compound  space group  case  theory  remark  result
SrPdAl3  I4mm  +2.25% shear strain between [001] and [110]  vdW-DF3-opt1  -  near-Fermi-level density of states (DOS, window half-width ≈ 0.2 eV) 0.459 states/eV per atom; strain energy 1.252 meV atom⁻¹; shear stress 0.880 GPa
FrTlIBr  #10  -  PBEsol  doubtful  hole effective mass (harmonic mean over directions) 0.922 mₑ
InAl3Ga2N6  #8  -  PBEsol  -  atomic volume 11 A^3/atom
ScIn2YN4  #12  -  r2SCAN  -  electron effective mass m* 0.22 mₑ
K4SeSO6  #156  -  r2SCAN  -  average ε_∞ 2.456; polarization-averaged long-wavelength refractive index 1.567; signed birefringence (n_ε − n_ω) -0.044
Ca4Po3Te  Pm-3m  +3.6% biaxial strain in the (001) plane, other dimensions held  HSE06  -  calculated minimum direct band gap 2.325 eV
NaBrF2  #194  uniaxial [0001] strain of -1.5%  r2SCAN  without LO-TO splitting  highest-frequency Γ mode without LO–TO splitting 525 1/cm
In5AlP6  #156  -  optB88-vdW  -  electron effective mass m* 0.08 mₑ
Ta2AlCo5  C222  -1.2% uniaxial strain along [100]  EAM (force field)  without LO-TO splitting  highest-frequency Γ mode without LO–TO splitting 342 1/cm
V2TiO5  #63  -  PET-OMat-S (machine-learned potential)  -  K_0 173 GPa
Y3Pd2Ga  P4/mmm  -  PBEsol  -  near-Fermi-level density of states (DOS, window half-width ≈ 0.2 eV) 0.592 states/eV per atom; Voigt–Reuss–Hill shear modulus 34.78 GPa; isotropic Young's modulus in the Voigt–Reuss–Hill (VRH) scheme 92.09 GPa; C11 127.5 GPa; C12 70.16 GPa; C13 66.91 GPa
TaNi2  #139  -  AM05  -  near-Fermi-level density of states (DOS, window half-width ≈ 0.4 eV) 0.497 states/eV per atom